Calculated properties

formula; symmetry; method; result
Li6SrIr; R-3m; DFT-r2SCAN; "theoretical density 3.15 g cm⁻³; ΔE vs. competing phases 116 meV atom⁻¹; energy of cohesion 2.29 eV per atom; electronic DOS g(EF) 0.47 per eV per atom"
Sc2SnC MAX phase; -; r2SCAN+rVV10; "theoretical density 5.06 g cm⁻³; ΔE vs. competing phases -45 meV atom⁻¹; energy of cohesion 5.70 eV per atom; electronic DOS g(EF) 0.42 per eV per atom"
Y2AlNbO7; Cm; DFT-r2SCAN; "theoretical density 4.23 g cm⁻³; ΔE vs. competing phases 94 meV atom⁻¹; energy of cohesion 6.92 eV per atom"
ThRu2Sn2; I4/mmm; DFT-r2SCAN; "theoretical density 10.33 g cm⁻³; ΔE vs. competing phases 141 meV atom⁻¹; energy of cohesion 5.36 eV per atom; electronic DOS g(EF) 0.45 per eV per atom"
alpha-NbPt3; -; DFT-r2SCAN; "theoretical density 18.00 g cm⁻³; ΔE vs. competing phases -77 meV atom⁻¹; energy of cohesion 6.59 eV per atom; electronic DOS g(EF) 0.56 per eV per atom"
Zr4TiNb5Al2; Pm; DFT-r2SCAN; "theoretical density 6.62 g cm⁻³; ΔE vs. competing phases 44 meV atom⁻¹; energy of cohesion 5.72 eV per atom; electronic DOS g(EF) 0.86 per eV per atom"
LiPtAl2; Fm-3m; DFT-PBEsol; "theoretical density 7.73 g cm⁻³; electronic DOS g(EF) 0.24 per eV per atom"
Zr2GeAsTe2; P-4m2; r2SCAN+rVV10; "theoretical density 6.84 g cm⁻³; ΔE vs. competing phases 16 meV atom⁻¹; energy of cohesion 4.99 eV per atom; electronic DOS g(EF) 0.25 per eV per atom"
Ge2TeSe; R3m; r2SCAN+rVV10; "theoretical density 5.59 g cm⁻³; ΔE vs. competing phases 17 meV atom⁻¹; energy of cohesion 3.46 eV per atom"
SrLaCu2O6; Fm-3m; DFT-r2SCAN; "theoretical density 6.67 g cm⁻³; ΔE vs. competing phases 53 meV atom⁻¹; energy of cohesion 4.97 eV per atom; electronic DOS g(EF) 0.21 per eV per atom"
Mg4Pt3Sb4; I-42m; DFT-r2SCAN; "theoretical density 7.99 g cm⁻³; energy of cohesion 3.77 eV per atom; electronic DOS g(EF) 0.424 per eV per atom"
Na4CdAs2; R-3m; r2SCAN+rVV10; "theoretical density 3.02 g cm⁻³; ΔE vs. competing phases 34 meV atom⁻¹; energy of cohesion 2.20 eV per atom"
BaBe2Sb2; P-3m1; r2SCAN+rVV10; "theoretical density 5.26 g cm⁻³; ΔE vs. competing phases 136 meV atom⁻¹; energy of cohesion 3.52 eV per atom"
AgHgAuS2; C2/c; r2SCAN+rVV10; "theoretical density 8.31 g cm⁻³; energy of cohesion 2.93 eV per atom"
BeP8; P-31m; DFT-r2SCAN; "theoretical density 3.34 g cm⁻³; ΔE vs. competing phases 336 meV atom⁻¹; energy of cohesion 3.23 eV per atom; electronic DOS g(EF) 0.36 per eV per atom"
Na3SrPd; Cmcm; r2SCAN+rVV10; "theoretical density 2.62 g cm⁻³; ΔE vs. competing phases 29 meV atom⁻¹"